monoclinic TaNb2P3 (Cm) (-3% uniaxial deformation along [010]) was studied in DFT-PBEsol, where its unit-cell parameter a equals 11.88 Å, its unit-cell edge length b equals 3.216 Å, its lattice parameter c equals 10.05 Å, its density ρ equals 8.284 g/cm3, its avg. NN distance rNN equals 2.504 Å and its min. Nb–1NN distance equals 2.501 Å.

tetragonal Th3Si2 (P4/mbm) (under biaxial strain of +1% in the (100) plane) was studied in DFT (r2SCAN), where its density of electronic states g(E) within roughly 0.2 eV on either side of the Fermi level equals 0.819 states/eV per atom, its E_strain equals 2.943 meV per atom and its average of the two in-plane principal stresses (tension taken as positive) equals 1.716 GPa.

Within DFT-PBE, NaLiNi4O6 (P-3m1) is found to have a magnetic moment of 0.5 μB per atom.

monoclinic Pt2Pd2GeSi3 (Pm) (+4.5% shear deformation between [100] and [010]) was studied in DFT (r2SCAN), where its avg. NN distance rNN equals 2.434 Å, its min. Pd–1NN distance equals 2.430 Å and its first-shell Pd bond distance (max.) equals 3.003 Å.

monoclinic In2Hf2O7 (C2/m) was studied in MACE-MPA-0+D3(BJ) (machine-learned potential), where its lowest q = 0 optical phonon frequency ν_opt (minus sign if imaginary) equals 35.68 1/cm.

Within DFT-PBEsol, tetragonal Cs2Rb2Cl3Br (P4mm) (remark: doubtful) is found to have a direction-averaged hole mass mh (harmonic mean) of 1.827 mₑ.

Within PET-MAD-S 1.6 (machine-learned potential), hexagonal Hf7Nb2 (P-6m2) is found to have a volume per atom of 21 A^3/atom.

orthorhombic Co3Ru3Ni2 (Pmm2) was studied in PET-OMat-S (machine-learned potential), where its bulk elastic modulus equals 206 GPa.

Within DFT (r2SCAN), trigonal ordered Hg0.5Zn0.5Se (P3m1) (under biaxial strain of +1.6% in the (0001) plane) is found to have a unit-cell parameter a of 4.237 Å, a lattice parameter c of 34.22 Å, a density ρ of 6.617 g/cm3, an avg. NN distance rNN of 2.539 Å, a min. Hg–1NN distance of 2.643 Å and a first-shell Hg bond distance (max.) of 2.661 Å.

Within DFT-PBEsol, cubic TiSiO4 (F-43m) (under 3 GPa) (remark: doubtful) is found to have a CBM effective mass of 3.40 mₑ.

Within GW (G₀W₀@PBE), GeSi3 (R3m) is found to have a calculated min. direct gap of 1.672 eV.

hexagonal NbMnFe4 (P-6m2) was studied in PET-OMat-S (machine-learned potential), where its volume per atom equals 12 A^3/atom.